Computed values

1. (11-20)-oriented MgCoOS surface (space group P6_3mc): r2SCAN+rVV10 E_surf 0.90 J m⁻²
2. (111)-oriented Nb3Cr3N surface (space group Fd-3m), no spin: PBEsol E_surf 2.79 J m⁻²
3. CsSrCl3 (space group Pnma): HSE06 computed band gap 6.76 eV
4. rhombohedral C60 polymer (C) (space group R-3m), boron substitutional (B_C): the study of a defect (r2SCAN+rVV10, along one configuration coordinate) room-temperature linewidth of the acceptor emission band 0.16 eV
5. (21-30)-oriented Zr5SiSb3 surface (space group P6_3/mcm): r2SCAN workfunction 3.94 eV
6. Nb2B3 (space group Cmcm): r2SCAN+rVV10 degree of elongation of the equilibrium particle shape 1.03, particle flatness (Wulff model) 1.01, mean surface energy of the equilibrium morphology 3.02 J m⁻², formation energy of a 5 nm nanoparticle -0.591 eV atom⁻¹, sphericity of the equilibrium crystal shape 0.93
7. Sc8FeCu2 (space group C2/m): r2SCAN+rVV10 magnetic moment per atom 0.00 μ_B/atom
8. Sr2EuSbO6 (space group P2_1/c): HSE06 computed smallest valence-to-conduction band separation at the same k-point 3.68 eV
9. Th5GeS4 (space group Immm): r2SCAN K0 114 GPa
10. (211)-oriented L12 Pt3Cd surface: r2SCAN workfunction 4.96 eV
11. YAsS (space group Pnma): r2SCAN+rVV10 formation energy per atom -1.84 eV atom⁻¹
12. Bi3InO6 (space group Cmc2_1): HSE06 smallest vertical energy difference, up to 5 eV, between the electron band and the next band near the conduction band edge in HSE06 0.42 eV
13. La2Ni2Ag (space group Cmmm): r2SCAN+rVV10 density 7.76 g/cm^3, signed distance to the hull of all other phases (positive above) -7 meV/atom, atomisation energy per atom 4.57 eV atom⁻¹, DOS at the Fermi level 0.78 per eV per atom
14. Li2Ti3O7 (space group P21/m), (001) surface: r2SCAN E_surf 0.67 J m⁻²
15. BiRuO5 (space group P1): HSE06 computed smallest valence-to-conduction band separation at the same k-point 1.28 eV
16. (211)-oriented ThB4 surface (space group P4/mbm): r2SCAN+rVV10 workfunction 3.88 eV
17. Ta5Se2 (space group I4/mmm): r2SCAN+D4 degree of elongation of the equilibrium particle shape 1, particle flatness (Wulff model) 8.19, surface area fraction of the dominant form on the equilibrium crystal shape 81 %, mean surface energy of the equilibrium morphology 0.50 J m⁻², sphericity of the equilibrium crystal shape 0.49
18. (10-11)-oriented Hf3V2Ge3 surface (space group P6_3/mcm): r2SCAN workfunction 3.75 eV
19. ZrF (space group Fm-3m), no spin: r2SCAN average volume per atom 14.5 Å³ per atom
20. Mg3Ag2Hg (space group P-3m1): r2SCAN+rVV10 average volume per atom 18.5 Å³ per atom
21. Cu16MgFe7Sn8Se32 (space group I-42m): r2SCAN average volume per atom 23.1 Å³ per atom
22. Mg15In8SnP8N32 (space group P1): r2SCANh computed band gap including spin-orbit coupling 1.73 eV, density 4.56 g/cm^3, signed distance to the hull of all other phases (positive above) 45 meV/atom
23. Cd3ZnO4 (space group Pmn2_1): the study of doping limits (r2SCAN, against HSE06's band edges) E_pin(p-type) − E_VBM 0.36 eV, n-type Fermi-level limit below EC -2.29 eV
24. ZrMoN (space group P4/nmm): PBEsol density 8.45 g/cm^3, signed distance to the hull of all other phases (positive above) 27 meV/atom, DOS at the Fermi level 0.43 per eV per atom
25. Cu8Al15VO32 (space group C2/m): r2SCAN+U average volume per atom 9.4 Å³ per atom
26. Mg2Zn3SeS4 (space group I-4m2): r2SCAN formation energy per atom -1.20 eV atom⁻¹
27. La4SI5 (space group C2/m): r2SCAN+rVV10 average volume per atom 36.0 Å³ per atom
28. Sc6GeTe5 (space group C2/m): r2SCAN+rVV10 degree of elongation of the equilibrium particle shape 1.02, particle flatness (Wulff model) 1.007, surface area fraction of the dominant form on the equilibrium crystal shape 60 %, mean surface energy of the equilibrium morphology 0.65 J m⁻², formation energy of a 5 nm nanoparticle -1.168 eV atom⁻¹, sphericity of the equilibrium crystal shape 0.83
29. Sc6Co5 (space group I4/mmm): r2SCAN G 58 GPa, elastic modulus 143 GPa
30. BeZnSi2P4 (space group I-4): HSE06 with spin-orbit coupling where it matters, averaged at 300 K, over all directions average effective mass of holes with the HSE06 hybrid functional 0.53 m0
31. LuY2O2Se2Br (space group I4mm): r2SCAN formation energy per atom -2.89 eV atom⁻¹
32. Zn8Ti7NbF48 (space group R-3): r2SCAN0 computed band gap 2.77 eV